At the DFT-LDA level, the (100) face of Sr-Au-Zn compound SrAu2Zn2 [P4/nmm, #129] (slab thickness = 4.5 Å) (remark: doubtful) shows a work function of 3.57 eV.

At the DFT (PBEsol) level, the (010) face of Ba2YS3 (barium yttrium sulfide) [C2/m, #12] (slab thickness = 6.3 Å) shows a work function of 2.73 eV.

According to MS0, the (110) face of W-Pt-Pd compound W2PtPd3 [Pmm2, #25] (slab thickness = 9.0 Å) has a work function of 5.17 eV.

At the SG4 level, the (010) face of Sr2NiGe2 (strontium nickel germanide) [C2/m, #12] (slab thickness = 8.6 Å) shows a work function of 3.00 eV.

At the r2SCAN+SOC level, the (010) face of Sc7Rh2Se2 (scandium rhodium selenide) [Imm2, #44] (slab thickness = 21.0 Å) shows a work function of 3.79 eV.

According to r2SCAN+SOC, the (110) face of Ta-Mo-Pd compound Ta2MoPd [P4/mmm, #123] (slab thickness = 4.6 Å) has a work function of 4.38 eV.

According to r2SCAN meta-GGA, the (101) face of W3B2 (tungsten boride) [P4/mbm, #127] (slab thickness = 9.7 Å) has a work function of 4.25 eV.

According to HISS, the (001) face of Mg2Si (dimagnesium silicide) [Pnma, #62] (slab thickness = 12.0 Å) has a work function of 3.59 eV.

According to DFT (PBEsol), a (001) thin film of Pd-Al compound Pd2Al (thickness of about 15 Å, with substitution of the outermost Pd by Ag) has a work function of 4.45 eV.

At the rev-vdW-DF2 level, the (001) face of Rh2B (rhodium boride) [Pnnm, #58] (slab thickness = 7.9 Å) shows a work function of 5.33 eV.

At the DFT-LDA level, the (110) surface of CoPd3 [P4/mmm] (7.6 Å film) shows a work function of 5.30 eV.

At the r2SCAN+SOC level, the (100) face of Ir-Rh compound Ir8Rh [I4/mmm, #139] (slab thickness = 16.2 Å) shows a work function of 4.88 eV.

At the DFT (PBEsol) level, the (010) face of RuBiAs (ruthenium bismuth arsenide) [P21/c, #14] (slab thickness = 9.7 Å) shows a work function of 4.44 eV.

At the DFT (PBEsol) level, the (110) surface of Mn2CoZn [F-43m] (6.0 Å film) (remark: doubtful) shows a work function of 4.81 eV.

According to optB88-vdW, the (100) face of CaPt2AlSi (calcium platinum aluminum silicide) [P4/nmm, #129] (slab thickness = 12.4 Å) has a work function of 4.06 eV.

At the optB88-vdW level, the (101) face of Nb-Mo-Ga compound Nb2MoGa2 [P4/mbm, #127] (slab thickness = 10.9 Å) shows a work function of 4.24 eV.